Calculated properties

4H-SiC, substitutional Al impurity at the Si site next to a substitutional Mg impurity at the Si site, 4H polytype, charge -1, spin 1, on the hexagonal site of Si and the quasi-cubic site of Si, about Cs symmetry, nucleus: C with 3 Si at 1.82 to 1.84 Å and 1 Mg at 2.08 Å, 3.4 Å from the atom with the most spin, mean of 2 alike by HSE06 → principal ¹³C hyperfine coupling constant of smallest magnitude 0.98 MHz, ¹³C hyperfine principal value A_2 (intermediate in magnitude) 2.21 MHz, A(¹³C) principal value (largest in magnitude) 17.5 MHz, core polarisation term of the ¹³C isotropic HFCC -6.56 MHz